First-principles data

wurtzite beryllium oxide, silver at the beryllium position, under the most favourable growth conditions for the dopant, Δμ_Ag = 0 eV and Δμ_Be = -4.85 eV relative to the elemental phases by r²SCAN with HSE06 band edges (remark: not converged with the cell's size; not checked against measurements) → defect formation energy ΔH_D,q (q = +2, E_F = E_V) 2.10 eV, defect formation energy ΔH_D,q (q = +1, E_F = E_V) 2.83 eV, defect formation energy ΔH_D,q (q = 0, E_F = E_V) 4.81 eV, defect formation energy ΔH_D,q (q = -1, E_F = E_V) 7.96 eV, defect formation energy ΔH_D,q (q = -2, E_F = E_V) 17.22 eV, midgap formation energy 3.18 eV
Aurivillius-phase SrBi2Ta2O9 (space group Cmc21), Pt on Ta's site, in the growth that favours it most, with chemical potentials relative to the elements of -0.04 eV for Pt and -8.86 eV for Ta by r²SCAN with HSE06 band edges (remark: not checked against measurements) → defect formation energy ΔH_D,q (q = +4, E_F = E_V) -1.58 eV, defect formation energy ΔH_D,q (q = +2, E_F = E_V) 0.32 eV, defect formation energy ΔH_D,q (q = +1, E_F = E_V) 0.32 eV, defect formation energy ΔH_D,q (q = 0, E_F = E_V) 1.36 eV, defect formation energy ΔH_D,q (q = -1, E_F = E_V) 2.57 eV, midgap formation energy 0.69 eV
zinc-blende AlP (space group F-43m), Er on Al's site, in the growth that favours it most, with chemical potentials relative to the elements of -2.17 eV for Er and 0 eV for Al by r²SCAN with HSE06 band edges (remark: the defect may not keep this charge in a larger cell; the guest's 4f shell is frozen; not checked against measurements) → defect formation energy ΔH_D,q (q = -1, E_F = E_V) 5.04 eV
zinc-blende ZnS (space group F-43m), lithium at the zinc position, under the most favourable growth conditions for the dopant, Δμ_Li = -2.27 eV and Δμ_Zn = -1.97 eV relative to the elemental phases by r²SCAN with HSE06 band edges (remark: not checked against measurements) → defect formation energy ΔH_D,q (q = +1, E_F = E_V) 1.35 eV, defect formation energy ΔH_D,q (q = 0, E_F = E_V) 1.34 eV, defect formation energy ΔH_D,q (q = -1, E_F = E_V) 1.55 eV, midgap formation energy -0.14 eV
rhombohedral bismuth telluride, antimony at the bismuth position, under the most favourable growth conditions for the dopant, Δμ_Sb = 0 eV and Δμ_Bi = -0.34 eV relative to the elemental phases by r²SCAN+rVV10 with HSE06 band edges (remark: not checked against measurements) → defect formation energy ΔH_D,q (q = 0, E_F = E_V) 0.01 eV, midgap formation energy 0.01 eV
BiSbTe3 (space group P2/m), ruthenium at the antimony position, ordered phase of the alloy, optimal growth conditions for incorporation, chemical potentials of -0.92 eV (Ru) and -0.09 eV (Sb) relative to their elemental references by r²SCAN+rVV10 with HSE06 band edges (remark: an unsure finite-size correction; not checked against measurements) → defect formation energy ΔH_D,q (q = 0, E_F = E_V) 1.74 eV, defect formation energy ΔH_D,q (q = -1, E_F = E_V) 1.90 eV, midgap formation energy 1.59 eV
rhombohedral Bi2Se3 (space group R-3m), Rh on Bi's site, in the growth that favours it most, with chemical potentials relative to the elements of -0.63 eV for Rh and -0.39 eV for Bi by r²SCAN+rVV10 with HSE06 band edges (remark: not checked against measurements) → defect formation energy ΔH_D,q (q = +2, E_F = E_V) 1.44 eV, defect formation energy ΔH_D,q (q = 0, E_F = E_V) 0.99 eV, midgap formation energy 0.99 eV
YAG (Y3Al5O12) (space group Ia-3d), Ca on Y's site, in the growth that favours it most, with chemical potentials relative to the elements of -5.38 eV for Ca and -8.23 eV for Y by r²SCAN with HSE06 band edges (remark: not checked against measurements) → defect formation energy ΔH_D,q (q = +1, E_F = E_V) 1.40 eV, defect formation energy ΔH_D,q (q = -1, E_F = E_V) 2.74 eV, midgap formation energy -0.38 eV
AlGaSb2 (space group P-4m2), silver at the gallium position, ordered phase of the alloy, optimal growth conditions for incorporation, chemical potentials of 0 eV (Ag) and -0.41 eV (Ga) relative to their elemental references by r²SCAN+rVV10 with HSE06 band edges (remark: not checked against measurements) → defect formation energy ΔH_D,q (q = 0, E_F = E_V) 1.88 eV, defect formation energy ΔH_D,q (q = -1, E_F = E_V) 2.01 eV, defect formation energy ΔH_D,q (q = -2, E_F = E_V) 2.45 eV, midgap formation energy 1.36 eV
wurtzite cadmium sulfide, bismuth at the sulfur position, under the most favourable growth conditions for the dopant, Δμ_Bi = 0 eV and Δμ_S = -1.57 eV relative to the elemental phases by r²SCAN+rVV10 with HSE06 band edges (remark: not checked against measurements) → defect formation energy ΔH_D,q (q = +2, E_F = E_V) 0.36 eV, defect formation energy ΔH_D,q (q = +1, E_F = E_V) 0.83 eV, defect formation energy ΔH_D,q (q = 0, E_F = E_V) 1.77 eV, defect formation energy ΔH_D,q (q = -1, E_F = E_V) 3.23 eV, midgap formation energy 1.77 eV
zirconium silicate (space group I41/amd), strontium at the silicon position, under the most favourable growth conditions for the dopant, Δμ_Sr = -5.91 eV and Δμ_Si = -7.11 eV relative to the elemental phases by r²SCAN with HSE06 band edges (remark: not converged with the cell's size; not checked against measurements) → defect formation energy ΔH_D,q (q = 0, E_F = E_V) 7.35 eV, defect formation energy ΔH_D,q (q = -2, E_F = E_V) 12.17 eV, midgap formation energy 5.72 eV
Ge4S3Se (space group P-1), gold interstitial defect, ordered alloy, at the chemical-potential limit that minimizes the defect formation energy, μ_Au = 0 eV referenced to the element by r²SCAN+rVV10 with HSE06 band edges (remark: a lower state may be missing; not checked against measurements) → defect formation energy ΔH_D,q (q = +3, E_F = E_V) 0.71 eV, defect formation energy ΔH_D,q (q = +1, E_F = E_V) 0.61 eV, defect formation energy ΔH_D,q (q = 0, E_F = E_V) 1.78 eV, defect formation energy ΔH_D,q (q = -1, E_F = E_V) 2.68 eV, midgap formation energy 1.41 eV
α-arsenic telluride, cobalt at the arsenic position, Wyckoff 4i, first shell of 6 Te, mean neighbour distance 2.88 Å, at the chemical-potential limit most favourable to the defect (Co: -1.19 eV, As: -0.02 eV, zero = pure element) by r²SCAN+rVV10 with HSE06 band edges (remark: the defect may not keep this charge in a larger cell; not checked against measurements) → defect formation energy ΔH_D,q (q = -2, E_F = E_V) 2.79 eV
Ga3AlP4 (space group P-43m), Zn on Ga's site, an ordered alloy, in the growth that favours it most, with chemical potentials relative to the elements of -0.2 eV for Zn and -0.65 eV for Ga by r²SCAN with HSE06 band edges + a hydrogenic model with r²SCAN's band mass (remark: not checked against measurements) → defect formation energy ΔH_D,q (q = 0, E_F = E_V) 1.02 eV
1T-hafnium disulfide (space group P-3m1), barium at the hafnium position, under the most favourable growth conditions for the dopant, Δμ_Ba = -5.23 eV and Δμ_Hf = -5.1 eV relative to the elemental phases by r²SCAN+rVV10 with HSE06 band edges (remark: not checked against measurements) → defect formation energy ΔH_D,q (q = +2, E_F = E_V) 1.91 eV, defect formation energy ΔH_D,q (q = +1, E_F = E_V) 3.02 eV, defect formation energy ΔH_D,q (q = 0, E_F = E_V) 3.17 eV, midgap formation energy 3.17 eV
orthorhombic germanium selenide, tin at the selenium position, atoms exchanged with reservoirs of the pure elements by HSE06 hybrid DFT (remark: not checked against measurements) → defect formation energy ΔH_D,q (q = +4, E_F = E_V) 1.16 eV, defect formation energy ΔH_D,q (q = +2, E_F = E_V) 1.52 eV